Calculated properties

Formula & Space group & System & Theory & Remark & Result \\
\hline
cubic Laves phase lanthanum dialuminide & - & - & LDA & - & density of electronic states g(E) within roughly 0.4 eV on either side of the Fermi level 0.645 states/eV per atom \\
triclinic Al5NAs3Sb & P1 & Bi_Sb defect, on 1 of 4 sublattice sites & vdW-DF3-opt1 & - & calculated HOMO-LUMO energy gap ΔE_HL 0.000 eV \\
YLuTa2O8 & C2 & F substituting for O (site 4 of 4), 12.5% F & PBE0@PBE & - & calculated widest gap in the density of states around E_F 4.371 eV; calculated HOMO-LUMO energy gap ΔE_HL 2.035 eV; total spin moment m_s of the cell 1 μ_B; maximum site-projected spin moment 0.504 μ_B \\
Ba2SrTaO6 & P21/c & - & HSE06 & - & density of electronic states g(E) within roughly 0.4 eV on either side of the Fermi level 0.584 states/eV per atom \\
monoclinic PtNb2S6 & C2/m & atomically thin sheet, 2-layer-thick film & r2SCAN+D3(BJ) & - & cleavage energy 0.5 J m⁻² \\
D019 Ti3Sn & P6_3/mmc & Pb_Sn defect, on 1 of 6 sublattice sites & r2SCAN & - & substitution energy E_sub 0.8 eV \\
cubic PdCuAl2(110) surface & Fm-3m & thickness t = 10.6 Å & PBEsol & - & calculated bandgap energy 0.0 eV \\
Pb4SnS4Se & Cm & (010) surface, 8.4 Å film & LDA & - & calculated bandgap energy 1.2 eV \\
monoclinic ScSb3Se4TeS & Pm & - & r2SCAN+D3(BJ) & - & average volume per atom 27 Å^3/atom \\
tetragonal TaPt(110) surface & P4/mmm & thickness t = 5.9 Å & HSE06 & doubtful: it includes the strain energy of another functional's geometry & E_surf 2.8 J m⁻² \\
triclinic Zr4I4BrCl3 & P1 & - & rVV10 & - & E_f -1.5 eV per atom \\
ZrVAg & P4/nmm & (110) surface, 8.6 Å film & PBEsol & - & E_surf 1.8 J m⁻² \\
Cs2TaBr3ClI2 & Fmm2 & - & r2SCAN & doubtful: a missing or small moment may come from starting with too little spin, or none & density of electronic states g(E) within roughly 0.4 eV on either side of the Fermi level 0.753 states/eV per atom \\
orthorhombic Pd3Cu3Sn2 & Pmm2 & - & HSE06 & - & density of electronic states g(E) within roughly 0.4 eV on either side of the Fermi level 0.273 states/eV per atom \\
rhombohedral CoTeBr & R3m & - & HSE06 & - & hole effective mass (harmonic mean over directions) 0.725 mₑ \\
rhombohedral CdZn3S4(11-20) surface & R3m & thickness t = 7.7 Å & HISS & - & IP 7.2 eV \\
monoclinic scandium orthotantalate & P2/m & atomically thin sheet, 3-layer-thick film & PBEsol & - & electron affinity 4.6 eV \\
RuCoGaSi & F-43m & neutral Ga-on-Co antisite, 32-atom cell, from the pure elements & HSE06 & doubtful: it includes the strain energy of another functional's geometry & formation energy E_f 3.2 eV \\
Ba2Sr7 & P-31m & neutral Ba vacancy, 27-atom cell, Sr-rich & r2SCAN & doubtful: the cells may be in different spin or electronic states, so their differences needn't come from the stated change & formation energy E_f 0.4 eV \\
monoclinic V3Mo8 & C2/m & - & PBEsol & - & density of electronic states g(E) within roughly 0.4 eV on either side of the Fermi level 0.571 states/eV per atom; Hill shear modulus 110.4 GPa; Hill Young's modulus E_H 290.3 GPa; Hill-averaged Poisson ratio 0.314; longitudinal sound speed in the polycrystalline material 6.553 km/s; speed of sound (shear waves, polycrystal) 3.410 km/s \\
La2Pt3HfGe4 & C222 & Si substituting for Ge (site 1 of 3), 1 in 12 & PET-OMat-S (machine-learned potential) & - & substitution energy E_sub -0.4 eV \\
tetragonal magnesium monosulfide(101) surface & P4_2/mnm & thickness t = 10.5 Å & HSE12 & doubtful: it includes the strain energy of another functional's geometry & E_surf 0.6 J m⁻² \\
MgCuP & P63mc & (11-20) surface, 7.9 Å film & vdW-DF2 & doubtful: it includes the strain energy of another functional's geometry & E_surf 0.4 J m⁻² \\
monoclinic Li3Al2GaS6 & Cm & - & RPA@r2SCAN & doubtful: it includes the strain energy of another functional's geometry & E_f -1.4 eV per atom \\